First-principles data

Crystal	Space group	Functional	Result
hafnium platinum silicide (Hf₄PtSi₃)	Pm, No. 6	PBE	formation energy -0.85 eV/atom
Sr2HfTiO6	Amm2	MACE-MPA-0 (machine-learned potential)	volume 13.4 Å³/atom